{"compound": "Zr2CSi", "space_group": "Pmc2_1", "system": "(0 1 0)-oriented surface, 10.1-Å-thick slab", "method": "PBEsol", "surface energy σ [J/m^2]": 2.23}
{"compound": "ordered Mg0.5Zn0.5O", "space_group": "P3m1", "system": "neutral Mg on the Zn site (Mg_Zn), 36-site supercell", "method": "PBEsol", "mean outward displacement of first-shell atoms from the defect site [Å]": -0.010, "largest atomic shift in the host crystal [Å]": 0.033}
{"compound": "face-centered tetragonal In", "system": "neutral single vacancy (V_In), 27-site supercell", "method": "PBE", "density of states N(E) averaged over approximately EF ± 0.4 eV [states/eV per atom]": 0.488}
{"compound": "NbCr2Ga", "space_group": "Ama2", "method": "vdW-DF", "remark": "doubtful: it includes the strain energy of another functional's geometry", "formation energy from the elements [eV atom⁻¹]": 0.13}